Calculated properties

According to DFT-LDA, LaBiAl2O6 (P4/nbm, #125) has a total-energy difference E − E(ordered I-42m) of 3.591 meV per atom. At the r2SCAN meta-GGA level, Na2SrSiS4 (I-4, #82) shows a total-energy difference E − E(ordered I-42m) of 87.78 meV per atom. At the DFT (PBE) level, BaLi2SnSe4 (I-4, #82) shows a total-energy difference E − E(ordered I-42m) of 142.1 meV per atom. According to DFT (PBEsol), In4As3Sb (Amm2, #38) has a total-energy difference E − E(ordered I-42m) of 7.373 meV per atom.